DFT results

| Compound | Symmetry | Case | Functional | QP band gap Eg (G0W0/HSE06, with SOC) [eV] | Energy separation between spin-up and spin-down conduction band minima from one-shot GW on HSE06 with spin-orbit interaction [eV] | Onset of unoccupied d states measured from EC (G0W0+SOC, HSE06 starting point) [eV] |
|---|---|---|---|---|---|---|
| Sr2CuF6 | Cmce, #64 | start: HSE06 | spin-polarised G₀W₀@HSE06 (with r2SCAN+U's spin-orbit coupling added) | 8.36 | 0.81 | 0.00 |
| HfV2O6 | P4_2/mnm, #136 | start: HSE06 | spin-polarised G₀W₀@HSE06 (with PBEsol+U's spin-orbit coupling added) | 2.36 | 0.66 | 0.00 |
| TiV2O4 | Cmmm | start: HSE06 | spin-polarised G₀W₀@HSE06 (with PBEsol+U's spin-orbit coupling added) | 1.31 | 0.00 | 0.00 |
| Ti2VO4 | C2/c, #15 | start: HSE06 | spin-polarised G₀W₀@HSE06 (with PBEsol+U's spin-orbit coupling added) | 2.18 | 0.00 | 0.00 |
| CrTiO4 | P2_1/c, #14 | start: HSE06 | spin-polarised G₀W₀@HSE06 (with r2SCAN+U's spin-orbit coupling added) | 1.25 | 1.70 | 0.00 |
| iron(II) oxide | C2/c, #15 | start: HSE06 | spin-polarised G₀W₀@HSE06 (with PBEsol+U's spin-orbit coupling added) | 2.39 | 0.00 | 1.17 |
| FeSbO2F2 | C2/c, #15 | start: HSE06 | spin-polarised G₀W₀@HSE06 (with r2SCAN+U's spin-orbit coupling added) | 3.72 | 0.00 | 0.00 |
| PtVO4 | Cmmm, #65 | start: HSE06 | spin-polarised G₀W₀@HSE06 (with r2SCAN+U's spin-orbit coupling added) | 1.43 | 0.00 | 0.00 |